Computed values

Q: What does r²SCAN+U give for Fe2 O4 Y1 (space group #2)?
A: The calculated minimum direct band gap is 1.33 eV.

Task: estimate the r2SCAN result for Al2 Ni1 Pd1 (space group #123).
Answer: bulk modulus 174 GPa

Q: What does r2SCAN give for Ga1 Rh2 Sc4 Zn1 (space group #166)?
A: The ε$_2$ at 3 eV excluding the intraband (Drude) term is 11 and the ε$_2$ at 5 eV excluding the intraband (Drude) term is 13.

Q: What does r2SCAN give for Bi1 Ir5 Sn6 (space group #107)?
A: The nearest-neighbour bond length d(Ir–Sn) is 2.63 Å and the nearest-neighbour bond length d(Ir–Bi) is 2.68 Å.

Q: What does r2SCAN give for Ag3 Cs1 F6 (space group #1)?
A: The calculated minimum direct band gap is 0.46 eV.

Q: What does r2SCAN give for C2 O6 Sr1 Tl1 (space group #15)?
A: The ρ × λ (worst axis) is 171 ×10⁻¹⁶ Ω m².

Task: estimate the HSE06 result for Ta3AsS3 (space group P63/m).
Answer: calculated band gap E$_g$ 0.00 eV

Task: estimate the r2SCAN result for Hf2CuAl (space group Amm2).
Answer: heat of formation -0.27 eV atom⁻¹

Task: estimate the r2SCAN result for Pt1 Si1 Sr1 (space group #198).
Answer: real part ε$_1$ of the complex permittivity for 633 nm light 4.2 and ε″(633 nm) 18

Q: What does r²SCAN+rVV10 give for C$_{15}$H$_{13}$Br$_4$NO$_4$ (space group #2)?
A: The VB1–VB2 splitting is 0.25 eV.

Q: What does HSE06 give for Cr1 F6 Li1 Sr1 (space group #149)?
A: The calculated minimum direct band gap is 6.01 eV.

Task: estimate the HSE06 result for Fe8 O12 Si1 (space group #11).
Answer: calculated minimum direct band gap 1.46 eV